DFT results

Within rev-vdW-DF2//r2SCAN+rVV10, the etch step (*O)2SiF(OH) + HF(g) + HF(g) → (*O)2SiF2 + HF(g) + H2O(g) (HF replacing OH, with a second HF as the proton's relay) on amorphous SiO2 with 4.1 OH per nm² (at a site where one Si atom starts bonded to F at 1.59, O at 1.59, O at 1.61, O at 1.63 Å, 1.45 nm² cell) (remark: r2SCAN+rVV10 missed its lab check on barriers; one patch of a glass that a learned potential made; one site of one small amorphous model; the reference surface relaxed to a lower form; the surface is metastable, as it has a lower form) is found to have a reverse reaction barrier with an intermediate as the initial state of 0.68 eV. Within BEEF-vdW on rev-vdW-DF2 geometries, an ordered monolayer of the phosphonic acid C6H6F9O3P (R-PO(OH)2 → RPO3H* + H*, R = 1H,1H,2H,2H-perfluorohexyl, H* on a surface anion) on bare (101)-oriented anatase TiO₂ substrate (remark: this kind of calculation missed its lab check) is found to have a most stable coverage by energy per molecule (among 2.07, 2.58 and 3.45) of 3.45 molecules/nm². interstitial H in amorphous In-Zn oxide (In:Zn = 1:3) (153-atom sample no. 7) was studied in HSE06 + transition-state theory with r2SCAN prefactors (remark: a learned potential made the glass; the activation energy is too high, to judge by measurements), where its log10 diffusion coefficient (cm²/s) of the defect with charge +1 at T = 100 °C equals -17.5. W on Al's site in wurtzite AlN in P63mc (charge -1, spin 2, about Cs symmetry, nucleus: Al with 4 N at 1.83 to 1.90 Å, 3.32 Å from the atom with the most spin, mean of 2 alike) was studied in r2SCAN on HSE06 geometries (remark: sensitive to the k-mesh; the isotropic part lacks core polarization), where its isotropic ²⁷Al HFCC equals 10.1 MHz and its ²⁷Al dipolar hyperfine coupling b (A∥ = a_iso + 2b) equals 0.53 MHz. Within HSE06-D3(BJ)//r2SCAN+rVV10, the etch step (*Si)2SiBr2 + F(g) → (*Si)SiBr2F + *Si• (F• breaking the Si-Si back bond; once the site has reacted with 1 Br2) on mono-Br-terminated Si(100)-(2×1) (one Br bonded to each dimer atom) (1.18 nm² surface cell) (remark: not checked against measurements; includes the strain of a crowded layer; one ligand starts as a bridge to another atom; other bonds change too) is found to have a best-site reaction energy, ΔEr, with the separated reactants as the zero of energy of -4.40 eV. one F atom replacing one O atom in a-InGaZnO₄ at a reduced density of 5.24 g/cm³ (threefold O site in the pristine host, with Ga at 1.91 Å, Zn at 1.95 Å and In at 2.17 Å) was studied in HSE06 (remark: a learned potential made the glass; not checked against measurements; one site in one model), where its Fermi level, counted upwards from the conduction band minimum, at which the ion takes two electrons and parts into a neutral O vacancy and a distant ion (charge +1) equals 0.25 eV. Within r2SCAN, diffusion of the interstitial O along the (113) twin boundary in C54 TiSi₂ (axes labelled shortest to longest as a, b, c) (remark: not checked against measurements) is found to have a point-defect segregation energy from bulk TiSi₂ (negative if exothermic) of -2.11 eV. Within HSE06, vanadium (V, which isn't a vacancy) on Al's site in α-Al2O3 in R-3c (in its lowest form at each charge) (remark: the supercell may bias an open shell's anisotropy; not checked against measurements) is found to have a strain derivative of the defect formation energy, dE_f/dε, for biaxial tension in the (001) plane, q = -1, EF at the VBM of -275 meV/% and a formation energy change per unit tensile strain under [100] uniaxial stress, q = -1, EF at the valence band maximum of -96 meV/%. Within rev-vdW-DF2, the band of the antisymmetric C-H stretch of CH3 bonded to N (4 modes per cell) at the reacting site after the step SiMe3(NMe2) → SiMe3* + NMe2* on Ag(111) with no preadsorbed species (cell area 1.2 nm²) (remark: the product may have lower forms) is found to have a mean bond distance of the stretching bonds of 1.110 angstrom. Within HSE06 on r2SCAN geometries, an interstitial Sr atom in a-SiC:H with 42% H (charge state +2, EF at midgap, averaged over the lowest-energy site of each cell) (remark: not checked against measurements; the glass is a bond-switching model) is found to have a solution energy relative to an isolated Sr atom of -0.70 eV. Within B3LYP-D4/C-PCM, the third transition state in the aqueous cleavage of the Si-O bond of SiF3-OTi(OH)3 (a cluster model of a silicate of Ti) by HF with H3O⁺ (3 further explicit waters, etchant at 1 mol/L, its parts already together, associative path; at this point: Si-O breaks and H transfer) is found to have a Si–O distance to the leaving group of 2.389 angstrom and an imaginary frequency (absolute value) of 77 cm-1. The reaction Hf(dmae)2* + Hdmae(g) → Hf(dmae)3* + H* (on O) (dmae = 2-dimethylaminoethoxide) at a top Hf atom (originally bonded to 6 O) on m-HfO₂(-111), clean surface (1.31 nm² surface cell) was studied in ωB97M-V//r2SCAN+rVV10 (remark: not checked against measurements; a state may be metastable; crowded by its periodic images), where its ligand uptake energy (negative = exothermic) equals -1.39 eV.